Task: estimate the MVS result for the (10-11) surface of In2Sn7 (space group P-31m) (8.5 Å film).
Answer: work function 4.04 eV

Q: What does rev-vdW-DF2 give for GaPtBa2 (11-20) (space group R3m, no. 160) (4.5 Å thick)?
A: The work function is 2.56 eV.

Task: estimate the r2SCAN result for P substituting for Se (3-fold site) in a sheet of PtTa2S2Se4 (8.33% P) (remark: doubtful).
Answer: work function 5.48 eV

Task: estimate the PBEsol result for the (111) surface of Mg3Ga (space group Pm-3m) (5.0 Å film).
Answer: work function 3.96 eV

Task: estimate the PBEsol result for MoTaO4 (110) (space group I41md, no. 109) (7.3 Å thick).
Answer: work function 4.98 eV

Task: estimate the HSE06 result for PdCo6Fe (11-20) (space group P3m1, no. 156) (3.8 Å thick) (remark: doubtful: the run may have ended in a false, metastable or unconverged electronic or spin state).
Answer: work function 4.23 eV

Q: What does PBEsol give for PtBa2 (11-20) (space group R-3m, no. 166) (6.8 Å thick)?
A: The work function is 2.41 eV.

Task: estimate the HSE06 result for the (110) surface of Au3Ag2 (space group P4/m) (18.0 Å film).
Answer: work function 4.45 eV